Simulation summary

LaScGe3 (P6_3/mmc, hexagonal)
functional: r²SCAN
plasma energy ħω_p: 3.37 eV
root-mean-square Fermi velocity: 4.66 ×10⁵ m/s
ρ·λ: 22.8 ×10⁻¹⁶ Ω m²
lowest Drude plasma frequency: 3.16 eV
highest plasma frequency ω_p in any direction: 3.76 eV
ρλ along the most favorable axis: 17.3 ×10⁻¹⁶ Ω m²

CrCo2ZnN (P4/mmm, tetragonal)
functional: r²SCAN
plasma energy ħω_p: 3.00 eV
root-mean-square Fermi velocity: 2.77 ×10⁵ m/s
ρ·λ: 17.7 ×10⁻¹⁶ Ω m²
lowest Drude plasma frequency: 2.28 eV
highest plasma frequency ω_p in any direction: 4.08 eV
ρλ along the most favorable axis: 9.07 ×10⁻¹⁶ Ω m²

K2BaZn3F12 (R-3m, rhombohedral)
functional: r²SCAN
plasma energy ħω_p: 0.83 eV
root-mean-square Fermi velocity: 1.39 ×10⁵ m/s
ρ·λ: 105 ×10⁻¹⁶ Ω m²
lowest Drude plasma frequency: 0.09 eV
highest plasma frequency ω_p in any direction: 1.01 eV
ρλ along the most favorable axis: 70.2 ×10⁻¹⁶ Ω m²

ZrRhSn (P-62c, hexagonal)
functional: r²SCAN
plasma energy ħω_p: 1.98 eV
root-mean-square Fermi velocity: 2.67 ×10⁵ m/s
ρ·λ: 35.4 ×10⁻¹⁶ Ω m²
lowest Drude plasma frequency: 1.04 eV
highest plasma frequency ω_p in any direction: 3.09 eV
ρλ along the most favorable axis: 15.3 ×10⁻¹⁶ Ω m²

Sc2NiPd (Fm-3m)
functional: r²SCAN
plasma energy ħω_p: 6.41 eV
root-mean-square Fermi velocity: 6.45 ×10⁵ m/s
ρ·λ: 7.90 ×10⁻¹⁶ Ω m²

Y5CS4 (I4/mmm, tetragonal)
functional: r²SCAN
plasma energy ħω_p: 4.38 eV
root-mean-square Fermi velocity: 6.80 ×10⁵ m/s
ρ·λ: 18.2 ×10⁻¹⁶ Ω m²
lowest Drude plasma frequency: 2.90 eV
highest plasma frequency ω_p in any direction: 4.95 eV
ρλ along the most favorable axis: 14.5 ×10⁻¹⁶ Ω m²

TiFeSb (Pnma, orthorhombic)
functional: r²SCAN
plasma energy ħω_p: 1.80 eV
root-mean-square Fermi velocity: 2.46 ×10⁵ m/s
ρ·λ: 41.1 ×10⁻¹⁶ Ω m²
lowest Drude plasma frequency: 1.53 eV
highest plasma frequency ω_p in any direction: 1.98 eV
ρλ along the most favorable axis: 33.9 ×10⁻¹⁶ Ω m²

V7Mo3Cr2 (I4/mmm)
functional: r²SCAN
plasma energy ħω_p: 5.03 eV
root-mean-square Fermi velocity: 3.61 ×10⁵ m/s
ρ·λ: 7.67 ×10⁻¹⁶ Ω m²
lowest Drude plasma frequency: 3.65 eV
highest plasma frequency ω_p in any direction: 5.59 eV
ρλ along the most favorable axis: 6.22 ×10⁻¹⁶ Ω m²

La3Si2O (C2/c, monoclinic)
functional: r²SCAN
plasma energy ħω_p: 1.84 eV
root-mean-square Fermi velocity: 2.47 ×10⁵ m/s
ρ·λ: 37.9 ×10⁻¹⁶ Ω m²
lowest Drude plasma frequency: 1.39 eV
highest plasma frequency ω_p in any direction: 2.05 eV
ρλ along the most favorable axis: 31.1 ×10⁻¹⁶ Ω m²

CaGa2Al4 (Cmmm, orthorhombic)
functional: r²SCAN
plasma energy ħω_p: 6.24 eV
root-mean-square Fermi velocity: 8.23 ×10⁵ m/s
ρ·λ: 11.6 ×10⁻¹⁶ Ω m²
lowest Drude plasma frequency: 4.76 eV
highest plasma frequency ω_p in any direction: 7.26 eV
ρλ along the most favorable axis: 9.42 ×10⁻¹⁶ Ω m²

Sr11Au4In9 (Cmmm, orthorhombic)
functional: r²SCAN
plasma energy ħω_p: 3.11 eV
root-mean-square Fermi velocity: 5.35 ×10⁵ m/s
ρ·λ: 30.2 ×10⁻¹⁶ Ω m²
lowest Drude plasma frequency: 1.71 eV
highest plasma frequency ω_p in any direction: 4.57 eV
ρλ along the most favorable axis: 15.6 ×10⁻¹⁶ Ω m²

Ag5ZnGa2 (Pbam, orthorhombic)
functional: r²SCAN
plasma energy ħω_p: 7.68 eV
root-mean-square Fermi velocity: 11.4 ×10⁵ m/s
ρ·λ: 9.80 ×10⁻¹⁶ Ω m²
lowest Drude plasma frequency: 7.59 eV
highest plasma frequency ω_p in any direction: 7.79 eV
ρλ along the most favorable axis: 9.39 ×10⁻¹⁶ Ω m²